Computed values

a free-standing (001) film of 6 cation layers cut from polar orthorhombic (Pca21) ZrO2 (polar axis c, 1×2 cell, with 2 × (OH⁻ added on the positive face and H⁺ added on the negative face), doped with 1 La for Zr and 1 interstitial H per 53 Å² cell, dopants in the outermost cation layer at the polarization's positive face) was studied in r2SCAN+rVV10 (remark: not checked against measurements), where its mean CN_eff(La) equals 5.3, its ⟨d$_{bond}$⟩ of La equals 2.423 angstrom, its mean La Bader charge equals 2.17 e, its min. La–H dist. equals 3.25 angstrom and its average change in bond vectors far from the dopants equals 0.01 angstrom. Within r2SCAN+rVV10, a slab model of the monoclinic Hf$_{0.5}$Zr$_{0.5}$O$_{2}$ (-111) surface (P21/c, free-standing, 6 cation layers) (Hf and Zr in alternate planes, 2×1 cell, bare, doped with 2 La for Hf and 1 O vacancy per 88 Å² cell, dopants in the second cation layer) (remark: not checked against measurements) is found to have a mean CN_eff(La) of 6.7, a ⟨d$_{bond}$⟩ of La of 2.392 angstrom, a mean La Bader charge of 2.13 e, a shortest La–La distance of 3.64 angstrom, a smallest separation between lanthanum and a vacant oxygen site of 1.74 angstrom and an average change in bond vectors far from the dopants of 0.03 angstrom.